First-principles data

Q: What does ωB97M-V//ωB97X-D3(BJ) give for gaseous WCl5(thf) (name: pentachloro(tetrahydrofuran)tungsten)?
A: The tungsten 5d content of the orbital containing the added electron in the relaxed negative ion is 67 %, the chlorine 3p content of the orbital containing the added electron in the relaxed negative ion is 29 % and the r.m.s. radius of the attached electron's orbital in the geometry-optimised anion is 1.7 Å.

Task: estimate the RPBE//rev-vdW-DF2 result for CO* → C* + O* over Al–Co-terminated CoAl(110) bearing 6.6 CO per nm² (surface cell area 0.91 nm²) (remark: not checked against measurements; the layer rearranges into a higher form than its reference, and a lower one may exist).
Answer: reaction energy E<sub>rxn</sub>, non-interacting separate adsorbates 0.36 eV

Q: What does r2SCAN give for titanium diboride (TiB<sub>2</sub>) (P6/mmm) (AlB<sub>2</sub> structure, sheared on the (0001) plane in the [2-1-10] direction, all other stresses zero)?
A: The strain normal to the shear plane at 21% shear strain is 5.0 %, the strain normal to the shear plane at 24.5% shear strain is 6.6 %, the strain normal to the shear plane at 28% shear strain is 8.3 %, the strain normal to the shear plane at 31.5% shear strain is 10.2 %, the strain normal to the shear plane at 35% shear strain is 12.0 % and the strain normal to the shear plane at 38.5% shear strain is 13.7 %.

Q: What does HSE06 give for platinum at an interstitial site in zinc-blende gallium(III) arsenide (uncharged) (remark: rough, as an atom is too loosely held to be harmonic)?
A: The smallest eigenvalue of the on-site force-constant matrix of Pt is 1.9 eV/Å², the on-site force constant of Pt along the intermediate principal axis is 7.5 eV/Å² and the maximum principal value of the onsite force-constant tensor Φ<sub>ii</sub> of the platinum atom is 7.5 eV/Å².

Task: estimate the ωB97X-D3(BJ) result for the protonolysis reaction W(CH<sub>3</sub>)<sub>6</sub>(g) + HCOOH(g) → W(HCOO)(CH<sub>3</sub>)<sub>5</sub>(g) + CH<sub>4</sub>(g).
Answer: reaction entropy ΔS<sub>r</sub> (298 K, 1 bar) -48.5 J/(mol K) and ΣZPE(products) − ΣZPE(reactants) 1.2 kJ mol⁻¹

Q: What does HISS give for N_O near the a-SiO<sub>2</sub>/a-InGaZnO<sub>4</sub> interface (1.3 Å into the amorphous InGaZnO4 from interface 1, at a site bonded to 1 Ga + 2 In, Fermi level at the VBM of amorphous InGaZnO4, against N2 molecules and O2 molecules) (remark: one site in one model; not checked against measurements)?
A: The defect formation energy in charge state 0 is 4.66 eV and the defect formation energy in charge state -1 is 7.50 eV.

Task: estimate the r2SCAN+rVV10 result for wurtzite Al<sub>0.75</sub>Sc<sub>0.25</sub>N doped with Hf (6.25% of cation sites), charge-compensated by cation vacancies (2.08% of cation sites) (+1% biaxially strained (0001) film, disorder represented by a single Al<sub>32</sub>Sc<sub>12</sub>Hf<sub>3</sub>N<sub>48</sub> SQS, concerted polarization flip through the flat-layered hexagonal structure).
Answer: transition-state volume per cation 21.04 Å^3, (c/a)_TS 1.345 and calculated band gap E<sub>g</sub> (at the transition state) 1.97 eV

Task: estimate the PBEsol ΔSCF on r2SCAN geometries result for an aluminum-on-zirconium substitution adjacent to a carbon-on-oxygen substitution in monoclinic zirconium dioxide (charge +1, on the O site with 3 Zr at 2.05 to 2.16 Å, atom: Zr with 6 O at 2.05 to 2.31 Å and 1 C at 2.39 Å, 2.2 Å from the defect) (remark: such values missed their lab check, which had only other elements).
Answer: Zr 3d core-level shift relative to the perfect crystal -0.49 eV

Q: What does r2SCAN+rVV10 give for interstitial C in GaAlSb2 (P-4m2) (an ordered alloy) (remark: the spin is unsure; a lower state may be missing)?
A: The local magnetic moment on the C atom in charge state -1, within its PAW sphere is 0.04 Bohr magnetons.

Task: estimate the CCSD(T)//ωB97X-D3(BJ) result for the protolytic ligand substitution of InF<sub>3</sub>(g) with CH<sub>3</sub>C(O)OH(g) that produces In(CH<sub>3</sub>C(O)O)F<sub>2</sub>(g) and releases HF(g) (remark: the same calculation in ωB97M-V missed its lab check on activation energies; the saddle lies below the separated products; its basis overbinds saddles with such heavy atoms, so the barrier is probably too low).
Answer: enthalpy of activation at 298 K (singlet pathway, from separated reactants) -106.6 kJ mol⁻¹

Task: estimate the r2SCAN + transition-state theory result for interstitial hydrogen in amorphous indium–gallium–tin–zinc oxide, In:Ga:Sn:Zn = 2:1:1:2 (145-atom supercell, sample 5) (remark: a learned potential made the glass; the activation energy is too high, to judge by measurements on In-Ga-Zn oxides).
Answer: log₁₀(D / cm² s⁻¹) in charge state +1 at 100 °C -16.8, log₁₀(D / cm² s⁻¹) in charge state +1 at 200 °C -13.6, log₁₀(D / cm² s⁻¹) in charge state +1 at 300 °C -11.5 and log₁₀(D / cm² s⁻¹) in charge state +1 at 400 °C -10.1

Q: What does r2SCAN+rVV10//rev-vdW-DF2 give for the reaction Ru(chd)(CO)* → Ru(chd)* + CO* on Al/Ru-terminated RuAl(110) (chd: 1,3-cyclohexadiene) (remark: this method puts whole depositions too far uphill; the slab's lower magnetic state isn't used)?
A: The reaction energy E<sub>rxn</sub>, non-interacting separate adsorbates is 0.01 eV.

Task: estimate the HSE06 on r2SCAN geometries result for an In atom (bonded to 6 O; 3.44 Å from the defect) at interstitial H (charge +1; as a hydroxyl; nearest metals In at 2.5 Å, In at 2.6 Å, Ga at 2.6 Å, In at 3.0 Å and In at 3.3 Å) in amorphous oxide of In and Ga in the atomic ratio 2:1 (remark: such values missed their lab check, which had only other elements; a learned potential made the glass).
Answer: ¹¹⁵In quadrupolar coupling constant C_Q -409 MHz

Q: What does HSE06-D3(BJ)//r2SCAN+rVV10 give for a neutral Sb atom on N's site in H-covered AlN(000-1) (H on three top atoms in four, 1.00 nm² cell) (remark: includes a rearrangement of the surface; its k-points omit Γ, so the gap may be too wide)?
A: The calculated gap of the thin slab with its surface states (with Sb in the third atomic layer) is 2.75 eV, the highest occupied level of the slab (with Sb in the third atomic layer, relative to vacuum) is -3.61 eV, the lowest unoccupied level of the slab (with Sb in the third atomic layer, relative to vacuum) is -0.86 eV, the calculated gap of the thin slab with its surface states (with Sb in the fifth atomic layer) is 2.34 eV, the highest occupied level of the slab (with Sb in the fifth atomic layer, relative to vacuum) is -2.98 eV and the lowest unoccupied level of the slab (with Sb in the fifth atomic layer, relative to vacuum) is -0.64 eV.

Task: estimate the r2SCAN+rVV10 result for the ligand transfer F* + B(CH3)3 → CH3* + BF(CH3)2, which hands CH3 to a top Hf atom (originally bonded to 6 F) on amorphous HfF4 (1.39 nm² cell) (remark: one site of one small amorphous model).
Answer: q<sub>TS</sub>(F) of the reacting atom (Bader) -0.84 e, q<sub>TS</sub>(Hf) of the reacting atom (Bader) 2.77 e, q<sub>TS</sub>(B) of the reacting atom (Bader) 2.14 e and q<sub>TS</sub>(C) of the reacting atom (Bader) -0.52 e

Task: estimate the ωB97M-V//ωB97X-D3(BJ) result for the oxidative addition reaction Rh(CH<sub>2</sub>CHCH<sub>2</sub>)(CO)<sub>2</sub> + H<sub>2</sub>S → RhH(CH<sub>2</sub>CHCH<sub>2</sub>)(SH)(CO)<sub>2</sub> in the gas phase (remark: this method missed its lab check on activation energies).
Answer: enthalpy of activation at 298 K (singlet pathway, from separated reactants) 62.0 kJ mol⁻¹

Q: What does rev-vdW-DF2 give for HCl* dissociation to Cl* + H* on Cl-precovered (5.2 nm⁻²) Si-terminated NbSi<sub>2</sub>(10-12) (surface cell area 1.53 nm²) (remark: this method missed its lab check on clean surfaces' barriers)?
A: The E<sub>a</sub> from the adsorbed reactant is 0.30 eV and the E<sub>a</sub>,rev (from separately adsorbed products) is 1.32 eV.

Q: What does HISS give for O at an interstitial site in amorphous In-Zn oxide (In:Zn = 5:1 at. ratio) (at a site where it sits at charge 0 as a peroxide ion, one O bonded to In at 2.19, 2.20 and 2.64 Å, the other O to In at 2.13 and 2.29 Å, E<sub>F</sub> at the CBM, referenced to ½O<sub>2</sub>) (remark: a learned potential made the glass; not checked against measurements, and a related check on crystals missed; a single hole may be bound too weakly; one site in one model; a lower form of another sort isn't counted)?
A: The formation energy in charge state -1 is 0.14 eV.

Q: What does ωB97X-D3(BJ) give for an intermediate of the gas-phase ligand exchange Pt(CH2CHCH2)2 + GeH4 → PtH(CH2CHCH2) + GeH3CH2CHCH2 (singlet, whose only reacting bonds are the old Pt-C and the new Pt-H)?
A: The entropy relative to the separated reactants at 298 K and 1 bar is -130.1 J/(mol K), the Pt···Ge separation in the additional bonding contact between the reactants is 2.41 Å, the Mayer bond order of the additional Pt–Ge bond between the two reactants is 0.82 and the Hirshfeld group charge Q of the atoms originating from the first reactant is 0.19 e.

Q: What does HSE06-D3(BJ)//r2SCAN+rVV10 give for the reaction O-H* + TiCp(NMe2)3 → O-Ti(C5H5)(NMe2)2* + HNMe2 (first ligand exchange) on hydroxylated α-Al2O3(0001), with 15.3 bridging OH per nm² (1.37 nm² cell) (remark: not checked against measurements)?
A: The initial-state adsorption energy ΔE<sub>ads</sub> (negative if energetically favourable) is -1.13 eV, the E<sub>rxn</sub> at the preferred site among those considered (non-interacting reactants to non-interacting products) is -0.66 eV and the energy of the adsorbed products relative to the separated reactants, prior to desorption is 0.34 eV.

Q: What does harmonic transition-state theory on optB88-vdW//rev-vdW-DF2 give for TaF* → Ta* + F* on Si-terminated TaSi<sub>2</sub>(10-12) with 3.9 Cl/nm² precoverage (surface cell area 1.53 nm²) (remark: the same calculation in rev-vdW-DF2 missed its lab check on clean surfaces' barriers)?
A: The log10(k<sub>1</sub>/s⁻¹), forward step, T = 200 °C is -1.9, the log10(k<sub>1</sub>/s⁻¹), forward step, T = 300 °C is 0.6 and the log10(k<sub>1</sub>/s⁻¹), forward step, T = 400 °C is 2.4.

Q: What does r2SCAN+rVV10 give for a boron adatom on tungsten (211) (remark: not checked against measurements; the program warned about an electronic state; the slab's magnetism may be an artefact)?
A: The adsorption energy relative to the free atom (negative = bound) is -6.561 eV.

Q: What does HSE06 on r2SCAN geometries give for an O atom (bonded to 2 In and 1 Ga; 3.88 Å from the defect) at interstitial H (charge +1; as a hydroxyl; nearest metals Ga at 2.4 Å, In at 2.8 Å, Ga at 2.8 Å, In at 3.0 Å and Ga at 3.1 Å) in amorphous In-Ga oxide (In:Ga = 1:2) (remark: such values missed their lab check; a learned potential made the glass)?
A: The C_Q (e²qQ/h) of ¹⁷O is 5.87 MHz.

Q: What does PBEsol give for randomly distributed F_N substitutional defects in hafnium mononitride (HfN) (Fm-3m) (c = 2.9/100 per lattice site, or 6% relative to N sites only)?
A: The N(E<sub>F</sub>) is 0.31 states/(eV atom).

Q: What does HSE06 ΔSCF on r2SCAN+rVV10 geometries give for an N atom (bonded to 2 C and Zr, and to Ga of the surface) of intact adsorbed ZrCp(NMe2)3 on clean surface of InGaZnO<sub>4</sub> in the amorphous phase (0.86 nm⁻² coverage) (remark: not checked against measurements; one small patch, and a learned potential made the glass; at best metastable, as a reacted form is lower)?
A: The shift in N 1s binding energy from N bonded to 2 C and Zr in gas-phase ZrCp(NMe2)3 (mean over 3 atoms) is 1.35 eV.

Task: estimate the rev-vdW-DF2 result for Al(N(CH3)2)3 adsorbed on Al/Ni-terminated NiAl(110) precovered with 3.0 (Cp) per nm² (1.64 nm² cell) (remark: this method missed its lab check on clean surfaces; it binds differently on the clean surface).
Answer: coverage-induced change in adsorption energy from the clean surface (positive if weaker) 1.75 eV

Task: estimate the r2SCAN result for Pca2₁ HfO<sub>2</sub> with Sc on 12.5% and W on 6.25% of the cation sites (unstressed, disorder represented by a single Hf<sub>26</sub>Sc<sub>4</sub>W<sub>2</sub>O<sub>64</sub> quasirandom cell) (remark: not checked against measurements).
Answer: lattice parameter a 5.252 Å, lattice constant b 5.016 Å and lattice parameter c 5.051 Å

Q: What does PBE0-D3(BJ)//ωB97X-D3(BJ) give for the gas-phase dissociative electron attachment e⁻ + ScCp2H → ScCpH + Cp⁻ (remark: not checked against measurements)?
A: The thermodynamic threshold energy at 0 K is 2.61 eV.

Q: What does ωB97M-V/SMD//B3LYP-D4 give for the aqueous reaction H2O2 + In(OH)2(OInCl2(H2O))(H2O) → InCl2(OOH)(H2O) + In(OH)3(H2O) (undissociated molecules at 1 mol/L in pure water, no explicit solvent) (remark: checked against only a few measurements)?
A: The reaction Gibbs energy Δ<sub>r</sub>G at 25 °C is 49.4 kJ mol⁻¹ and the reaction electronic energy is 71.2 kJ mol⁻¹.

Q: What does HSE06 on r2SCAN geometries give for an In atom (bonded to 6 O; 3.88 Å from the defect) at an O vacancy holding two H (charge +2; as one H on metal and a hydroxyl; the missing O was bonded to 2 Ga and 1 Zn; nearest metals Ga at 1.8 Å, Zn at 1.9 Å, Ga at 2.8 Å, Ga at 3.2 Å and In at 3.5 Å) in amorphous In-Ga-Zn-O (In:Ga:Zn = 10:1:1) (remark: such values missed their lab check, which had only other elements; a learned potential made the glass)?
A: The ¹¹⁵In quadrupolar coupling constant C_Q is -164 MHz.

Task: estimate the r2SCAN result for a Ga atom (bonded to 4 O; 3.77 Å from the defect) at an O vacancy (charge 0; the missing O was bonded to 1 Ga and 3 Zn; nearest metals Zn at 1.5 Å, Ga at 1.7 Å, Zn at 2.2 Å, Zn at 2.2 Å and Zn at 3.3 Å) in amorphous oxide of Ga and Zn in the atomic ratio 1:2 (remark: such values missed their lab check; a learned potential made the glass).
Answer: ⁷¹Ga C_Q 17.1 MHz and electric field gradient asymmetry parameter 0.86

Q: What does r2SCAN give for a gallium-on-aluminum substitution adjacent to the nitrogen vacancy in wurtzite aluminum nitride (P6<sub>3</sub>mc) (spin-polarized, total moment 1 μB at charge state +2 and 0 μB at charge state +1) (remark: such energies were too low in their lab check)?
A: The E<sub>em</sub> for electron capture at q = +2 (vertical, if radiative) is 3.44 eV and the Franck-Condon photoionization energy for hole release from charge +2 is 1.46 eV.